Calculated properties

r²SCAN ΔSCF on r²SCAN+rVV10 geometries gives a surface Si atom (bonded to Si and 2 Ge, and to O of the adsorbate; 2.7 Å below the adsorbate-free surface's top heavy atom) beside intact adsorbed O2 on Si0.5Ge0.5(100)-(2×1), with one Cl on each dimer atom (coverage 0.82 per nm²) (remark: one random arrangement of the alloy; at best metastable, as a reacted form is lower; a bond of the surface opens) a Si 2p3/2 binding energy (referenced to the vacuum level of the adsorbate-free surface, calibrated to one measured line) of 105.86 eV, a Si 2p3/2 chemical shift referenced to the substrate's own Si 2p3/2 line of 0.55 eV, an initial-state contribution to the substrate-referenced silicon 2p3/2 binding-energy shift of 0.40 eV and a final-state (screening) contribution to the Si 2p3/2 binding energy shift from the substrate line of 0.15 eV. r2SCAN gives an In atom (bonded to 5 O at 2.07 to 2.30 Å) in a-In–Ga–Zn–O with cation ratio In:Ga:Zn = 3:2:1 (defect-free, quenched sample 6) (remark: such values missed their lab check, which had only other elements; a learned potential made the glass) a QCC C_Q for In-115 of 232 MHz and an asymmetry η_Q of the quadrupole coupling tensor of 0.20. r2SCAN gives the yttrium-nitrogen pair (Y_Zr–N_O) in ordered Hf0.5Zr0.5O2 in Pc, monoclinic (polar orthorhombic phase, Hf and Zr in alternate (001) planes, charge +2, on the O site with 2 Hf at 2.04 to 2.13 Å and 1 Zr at 2.17 Å, atom: Hf with 6 O at 2.08 to 2.22 Å and 1 N at 2.27 Å, 2.2 Å from the defect) a ground-state partial charge on hafnium from Bader analysis of 2.61 e and a shift in the QTAIM atomic charge of Hf from its value in the defect-free crystal of -0.05 e. HSE06-D3(BJ)//r²SCAN+rVV10 predicts that the etch step (*Ge)3GeF + Cl2(g) → (*Ge)2GeClF + *GeCl (Cl2 breaking the Ge-Ge back bond) on Ge(111), with one F on each top Ge atom (1.25 nm² cell) (remark: not checked against measurements) has a reaction energy relative to the separated reactants, at the most favorable site found of -0.36 eV.